Calculated properties

Ba2MnAs2O8 (space group P-1), neutral O vacancy (site 2 of 4), 26-atom cell, from the pure elements; r2SCAN+rVV10 (remark: doubtful: it relaxed to a cell whose proportions differ from the given one's by over 8%); E_form 2.63 eV
CsRbTe₃ (space group Cc), neutral native Rb interstitial (Rbᵢ), 30-atom simulation cell, with respect to the elemental phases; SevenNet-l3i5 (machine-learned potential); E_form -0.67 eV
KSe (dipotassium diselenide) (space group P-62m), neutral native K interstitial (Kᵢ), in the potassium-rich limit, using a cell of 36 atoms; r2SCAN+D3(BJ)-ATM (remark: doubtful: it includes the strain energy of another functional's geometry); E_form -0.67 eV
Nb₂TiC₃ (space group C2/m), neutral Ti on the Nb site (TiNb) (site 2 of 3), 36-atom simulation cell, with respect to the elemental phases; optB88-vdW (remark: doubtful: it includes the strain energy of another functional's geometry); E_form -0.81 eV
Mg₆Ag₅Sn (space group C2/m), neutral Mg monovacancy (VMg) (14-fold site), 24-atom simulation cell, with respect to the elemental phases; MS-B86bl (remark: doubtful: it includes the strain energy of another functional's geometry); E_form 1.28 eV
LaRh6Si3Sb (space group P-6m2), neutral Rh vacancy (4-fold site), 33-atom cell, from the pure elements; PET-OMat-S (machine-learned potential); E_form 1.08 eV
TiWN₂ (space group P3m1), neutral N monovacancy (VN) (next to 3 Ti and 1 W), 32-atom simulation cell, with respect to the elemental phases; PET-OMAD-S (machine-learned potential); E_form 2.27 eV
Ga5AlN2As4 (space group P3m1), neutral Ga-on-As antisite (site 3 of 4), 48-atom cell, from the pure elements; r2SCAN-L (remark: doubtful: it includes the strain energy of another functional's geometry); E_form 1.27 eV
InGa₃As₃Sb (space group Pm), neutral Sb on the As site (SbAs) (next to 3 Ga and 1 In), 32-atom simulation cell, with respect to the elemental phases; MS1 (remark: doubtful: it includes the strain energy of another functional's geometry); E_form 0.39 eV
BaMg₆Ag₄ (space group P-6m2), neutral Mg monovacancy (VMg) (11-fold site), 33-atom simulation cell, with respect to the elemental phases; PBEsol; E_form 1.35 eV
V₃Ir (space group Fm-3m), neutral vanadium monovacancy (v_V) (next to 8 V), in the vanadium-rich limit, using a cell of 32 atoms; PET-OMat-S (machine-learned potential); E_form 1.69 eV
Sc₅SbTe₅ (space group P-1), neutral Te monovacancy (VTe) (site 3 of 3), 33-atom simulation cell, with respect to the elemental phases; MS-B86bl (remark: doubtful: it includes the strain energy of another functional's geometry); E_form 3.55 eV
Ga₆AlAs₅Sb₂ (space group I-4m2), neutral As monovacancy (VAs) (site 3 of 3), 28-atom simulation cell, with respect to the elemental phases; BEEF-vdW (remark: doubtful: it includes the strain energy of another functional's geometry); E_form 2.38 eV
Ba₂Pt₃Ga (space group Pmm2), neutral native Ba interstitial (Baᵢ), 24-atom simulation cell, with respect to the elemental phases; r2SCAN+SOC (remark: doubtful: it includes the strain energy of another functional's geometry); E_form 1.80 eV
Al8PAs3Sb4 (space group C2), neutral F interstitial, 32-atom cell, from the pure elements; PET-MAD-S 1.6 (machine-learned potential); E_form -3.26 eV
BaSrSi (space group F-43m), neutral Sr vacancy, 24-atom cell, from the pure elements; HSE06 (remark: doubtful: it includes the strain energy of another functional's geometry); E_form 2.13 eV
ordered In₀.₈₇₅Ga₀.₁₂₅Se, neutral Se on the In site (SeIn) (site 1 of 3) in a sheet, 32-atom simulation cell, with respect to the elemental phases; PBEsol; E_form 2.20 eV
Hf₂ZrIrAu₂Al₃ (space group Amm2), neutral Hf on the Al site (HfAl) (site 2 of 2), 36-atom simulation cell, with respect to the elemental phases; vdW-DF-C09 (remark: doubtful: it includes the strain energy of another functional's geometry); E_form 1.16 eV
SrCaTi2O6 (space group I-42m), neutral Ti vacancy, 40-atom cell, from the pure elements; N12 (remark: doubtful: it includes the strain energy of another functional's geometry); E_form 14.94 eV
ordered In₀.₆₂₅Al₀.₃₇₅Sb (space group Cm), neutral In monovacancy (VIn) (site 4 of 5), 48-atom simulation cell, with respect to the elemental phases; LDA (remark: doubtful: it includes the strain energy of another functional's geometry); E_form 2.45 eV
Sr2Cu4AlGe3 (space group P-4m2), neutral Ge vacancy (4-fold site), 30-atom cell, from the pure elements; HSE06 (remark: doubtful: it includes the strain energy of another functional's geometry); E_form 1.92 eV
V₂Se₃ (space group C2/m), neutral vanadium monovacancy (v_V) (7-fold site), in the vanadium-rich limit, using a cell of 30 atoms; PET-OMat-S (machine-learned potential) (remark: doubtful: it includes the strain energy of another functional's geometry); E_form 2.34 eV
ZrCu₇Al₅ (space group Cm), neutral Al monovacancy (VAl) (next to 4 Al, 6 Cu and 2 Zr), 26-atom simulation cell, with respect to the elemental phases; LDA (remark: doubtful: it includes the strain energy of another functional's geometry); E_form 2.59 eV
Cd₅ZnS₅Se (space group Cm), neutral Se on the S site (SeS) (site 4 of 5), 36-atom simulation cell, with respect to the elemental phases; N12 (remark: doubtful: it includes the strain energy of another functional's geometry); E_form 0.01 eV